InAgTeSe (space group Pc) was studied in PBEsol, where its E_mix (ref. AgInSe2 and AgInTe2, both Pna21) equals 8.118 meV/atom.